Computed values

tetragonal HfO₂ (P42/nmc) whose cation sites are 6.25% Y and 3.12% Ce and whose O sites are 1.56% vacant for charge compensation (stress-free, Hf₂₉Y₂CeO₆₃ SQS supercell, one configuration) was studied in r2SCAN+rVV10 (remark: this method missed its lab check; the tetragonal cell is distorted, and is tetragonal only on average; linear only in small fields), where its mean static relative permittivity at constant strain equals 38.1, its smallest principal component of the clamped static dielectric tensor equals 21.3, its intermediate principal value of the clamped static dielectric tensor equals 39.7 and its highest principal component of the static clamped-strain permittivity equals 53.4.